Computed values

Task: estimate the PBE0-D4//rev-vdW-DF2 result for solid C15H39N4SbSi3 (SMILES C[Si](C)(C)[N]1CCN2CC[N]([Si](C)(C)C)[Sb]1[N]([Si](C)(C)C)CC2) (molecular crystal, space group R-3, 2 formula units per primitive cell) (remark: the same calculation in rev-vdW-DF2 missed its lab check on differences between like compounds; melting and decomposition are ignored).
Answer: log10 of the vapor pressure in Pa (25 °C) -1.8, log10 of the vapor pressure in Pa (100 °C) 2.2, log10 of the vapor pressure in Pa (150 °C) 4.1, log10 of the vapor pressure in Pa (200 °C) 5.5 and sublimation temperature at a vapor pressure of 1 Torr 372 K

Q: What does rev-vdW-DF2 give for solid Os2(C5Me5)2H4 (molecular crystal, space group P2/c, 2 formula units per primitive cell) (remark: this method missed its lab check on differences between like compounds; melting and decomposition are ignored; this method overstates metal-organics' vapor pressures, on average over tenfold; a very soft mode may overstate the entropy and pressure; this functional's sublimation energies depend on the pseudopotentials)?
A: The log10 of the vapor pressure in Pa (25 °C) is -6.0, the log10 of the vapor pressure in Pa (125 °C) is 0.0, the log10 of the vapor pressure in Pa (175 °C) is 2.0, the log10 of the vapor pressure in Pa (225 °C) is 3.6 and the sublimation temperature at a vapor pressure of 1 Torr is 451 K.

Q: What does rev-vdW-DF2 give for solid Cr(C4H7)(C5H5)(CO)2 (C4H7 has SMILES C=C([CH2-])C) (molecular crystal, space group P21/c, 4 formula units per primitive cell) (remark: this method missed its lab check on differences between like compounds; melting and decomposition are ignored; this method overstates metal-organics' vapor pressures, on average over tenfold; this functional's sublimation energies depend on the pseudopotentials)?
A: The log10 of the vapor pressure in Pa (25 °C) is -0.8, the log10 of the vapor pressure in Pa (50 °C) is 0.5, the log10 of the vapor pressure in Pa (100 °C) is 2.6, the log10 of the vapor pressure in Pa (150 °C) is 4.1 and the sublimation temperature at a vapor pressure of 1 Torr is 361 K.

Task: estimate the rev-vdW-DF2 result for solid Fe(C7H3N2)(C5H5) (C7H3N2 has SMILES N#CC1=CC=CC1=C=[N-]) (molecular crystal, space group P21/m, 2 formula units per primitive cell) (remark: this method missed its lab check on differences between like compounds; melting and decomposition are ignored; this method overstates metal-organics' vapor pressures, on average over tenfold; this functional's sublimation energies depend on the pseudopotentials).
Answer: log10 of the vapor pressure in Pa (25 °C) -4.0, log10 of the vapor pressure in Pa (100 °C) 0.0, log10 of the vapor pressure in Pa (150 °C) 1.8, log10 of the vapor pressure in Pa (200 °C) 3.3 and sublimation temperature at a vapor pressure of 1 Torr 432 K

Q: What does PBE0-D4//rev-vdW-DF2 give for solid Cr(C8H10O2)(CO)3 (C8H10O2 has SMILES COc1cccc(OC)c1) (molecular crystal, space group Pnma, 8 formula units per primitive cell) (remark: the same calculation in rev-vdW-DF2 missed its lab check on differences between like compounds; melting and decomposition are ignored; this method overstates metal-organics' vapor pressures, on average over tenfold; the volume may be wrong, to judge by measurements)?
A: The log10 of the vapor pressure in Pa (25 °C) is -2.0, the log10 of the vapor pressure in Pa (100 °C) is 1.8, the log10 of the vapor pressure in Pa (150 °C) is 3.6, the log10 of the vapor pressure in Pa (200 °C) is 4.9 and the sublimation temperature at a vapor pressure of 1 Torr is 381 K.

Q: What does r2SCAN-D4//rev-vdW-DF2 give for solid Al2(NMe2)4(Me)2 (molecular crystal, space group P21/c, 4 formula units per primitive cell, hypothetical packing copied from the Ga analogue, an ordered model of a disordered crystal) (remark: the same calculation in rev-vdW-DF2 missed its lab check on differences between like compounds; melting and decomposition are ignored; this method overstates metal-organics' vapor pressures, on average over tenfold)?
A: The log10 of the vapor pressure in Pa (25 °C) is -0.2, the log10 of the vapor pressure in Pa (50 °C) is 1.1, the log10 of the vapor pressure in Pa (100 °C) is 3.1, the log10 of the vapor pressure in Pa (150 °C) is 4.6 and the sublimation temperature at a vapor pressure of 1 Torr is 347 K.

Q: What does r2SCAN-D4//rev-vdW-DF2 give for SeOF₂(cr) (molecular crystal, space group Pca21, 4 formula units per primitive cell) (remark: the same calculation in rev-vdW-DF2 missed its lab check on differences between like compounds; melting and decomposition are ignored; the crystal's bond lengths may be wrong, to judge by measurements)?
A: The log10 of the vapor pressure in Pa (-50 °C) is -1.3, the log10 of the vapor pressure in Pa (0 °C) is 1.6, the log10 of the vapor pressure in Pa (25 °C) is 2.7, the log10 of the vapor pressure in Pa (50 °C) is 3.6 and the sublimation temperature at a vapor pressure of 1 Torr is 285 K.

Task: estimate the r2SCAN-D4//rev-vdW-DF2 result for solid C8H20Sb2 (SMILES C[CH2][Sb]([CH2]C)[Sb]([CH2]C)[CH2]C) (molecular crystal, space group P21/c, 4 formula units per primitive cell) (remark: the same calculation in rev-vdW-DF2 missed its lab check on differences between like compounds; melting and decomposition are ignored; the crystal's bond lengths may be wrong, to judge by measurements; the crystal's vibrations may need more k-points; the crystal's structure is less sure, from a coarse mesh).
Answer: log10 of the vapor pressure in Pa (25 °C) -1.2, log10 of the vapor pressure in Pa (100 °C) 2.3, log10 of the vapor pressure in Pa (150 °C) 3.9, log10 of the vapor pressure in Pa (200 °C) 5.1 and sublimation temperature at a vapor pressure of 1 Torr 369 K